compound, symmetry, case, functional, remark, result
o-hafnium(IV) oxide, "Pca21, #29", "Ta interstitial (Ta_{i}), dopant-favourable growth limit, μ_Ta − μ_Ta(elemental) = 0 eV", r2SCAN with HSE06 band edges, a lower state may be missing; an unsure finite-size correction; not checked against measurements, defect formation energy at the valence band maximum (q = +5) -9.91 eV; defect formation energy at the valence band maximum (q = +4) -7.24 eV; defect formation energy E^f for a mid-gap Fermi level 4.92 eV
vtms adsorbed on Cu(111), -, "vtms: vinyltrimethylsilane, SiC5H12", optB88-vdW//rev-vdW-DF2, the same calculation in rev-vdW-DF2 missed its lab check on binding energies, Gibbs free energy change on adsorption (harmonic) at 200 °C and 10 Pa 0.64 eV; Gibbs free energy change on adsorption (harmonic) at 300 °C and 10 Pa 0.91 eV; Gibbs free energy change on adsorption (harmonic) at 400 °C and 10 Pa 1.17 eV
Ga2O3 in the amorphous state, -, "O atom (neighbours Ga at 1.87 Å (which has 4 O), Ga at 1.91 Å (4 O), Ga at 1.94 Å (4 O); 2.06 Å from the defect) at an O vacancy (charge +2; the missing O was bonded to 3 Ga; nearest metals Ga at 1.9 Å, Ga at 2.0 Å, Ga at 2.1 Å, Ga at 2.7 Å and Ga at 2.9 Å), broadening width 1 eV, energies corrected to reproduce the experimental peak in ZnO", LAK with a full core hole on r2SCAN geometries, not checked against measurements; a learned potential made the glass, oxygen K-edge photoabsorption cross section at peak 1 of 2 1.30 Mb; O K-edge absorption cross section at the 2nd of 2 peaks 0.84 Mb
wet-etch step in which HCl in water breaks the Ge-O bond of the GeO2 cluster model Ge(OH)2F-OGe(OH)3, -, "reactants plus 3 explicit H2O, preformed etchant complex conc. 1 M, associative mechanism", ωB97M-V/SMD//B3LYP-D4, this method missed its lab check, Gibbs free energy of the product complex relative to the separated reactants at 25 °C 1.4 kJ mol⁻¹
the gas-phase dissociative ionization e⁻ + LaI3 → LaI2 + I⁺ + 2 e⁻, -, -, CCSD(T)//ωB97X-D3(BJ), "not checked against measurements; includes a large, rough spin-orbit shift", thermochemical onset at 0 K 14.11 eV
a-MoO3 with 4.1 OH/nm² (Mo native oxide model), -, "reaction O-H* + MoCl5 → O-MoCl4* + HCl at a full inhibitor layer of aniline (bound by aniline + OH* → C6H6N* + H2O; 2.7 per nm²), lateral cell area 1.46 nm², under 10 Pa of gas", transition-state theory on HSE06-D3(BJ)//r2SCAN+rVV10, "not checked against measurements; a higher saddle may lie on the way; a structure isn't fully relaxed; from a constrained structure, not a true saddle; one patch of a glass that a learned potential made; with estimated vibrations", "Arrhenius activation energy at 400 °C, relative to the adsorbed state 0.73 eV; log10 of the first-order rate constant for reaction of the adsorbed species, in s⁻¹, at 400 °C 7.7; base-10 logarithm of the reverse rate coefficient in s⁻¹ at 400 °C 9.7; log10 γ (γ = reaction probability per collision) at 400 °C -1.4"
[PbCl(OH)(H2O)2] in water, -, "four-coordinate seesaw, total spin 0", B3LYP-D4/C-PCM with no outer waters, -, O–H distance for the bond involving the most positive hydrogen atom 0.971 Å; vibrational ZPE 154.1 kJ mol⁻¹; CN of Pb 4
low-density a-InGaZnO4 (ρ = 4.75 g/cm³), -, "Ga atom (bonded to 4 O; 3.88 Å from the defect) at an O vacancy (charge 0; the missing O was bonded to 1 In, 2 Ga and 1 Zn; nearest metals Ga at 1.6 Å, In at 2.1 Å, Ga at 2.2 Å, Zn at 2.5 Å and Ga at 2.9 Å)", DFT-r2SCAN, not checked against measurements; a learned potential made the glass; with the core hole its sign may differ, initial-state chemical shift of the Ga 1s binding energy from its mean in the defect-free film -0.25 eV; change in the atom's initial-state Ga 1s binding energy on introducing the defect -0.15 eV
amorphous oxide with a metal composition of In:Ga:Zn = 1:3:2, -, "O atom (bonded to 3 Ga; 2.58 Å from the defect) at interstitial H (charge -1; as H on metal; nearest metals Zn at 1.6 Å, Ga at 1.8 Å, Zn at 2.8 Å, Zn at 2.9 Å and Ga at 2.9 Å)", DFT-r2SCAN, such values missed their lab check; a learned potential made the glass; usually not the lowest form at this charge, ¹⁷O QCC (C_Q) 6.09 MHz; electric field gradient asymmetry parameter 0.06
Al(CH3)Cl(a) → Al(CH3)(a) + Cl(a) on Al3Sc(111)-Al/Sc, -, -, optB88-vdW//rev-vdW-DF2, this method puts whole depositions too far uphill, "energy change of the surface reaction, each species adsorbed on its own 0.04 eV"
gaseous MnH(CO)2, -, name: dicarbonylhydridomanganese, r2SCAN-D4//ωB97X-D3(BJ), not checked against measurements, vertical detachment energy (VDE) of the anion 2.14 eV
clean (0001) facet of Ru, -, "H2O adsorbed on a full inhibitor layer of ethanethiol (bound by EtSH → C2H5S* + ½ H2; 6.3 per nm²), lateral cell area: 1.57 nm²", r2SCAN+rVV10, -, "difference in cell dipole moment, after minus before adsorption (positive if its positive end points outward) -0.04 e Å; ΔWF upon adsorption 0.04 eV; zero-point energy correction to the adsorption energy 0.08 eV; adsorption entropy from harmonic vibrational frequencies at 250 °C and 1 bar -139 J/(mol K)"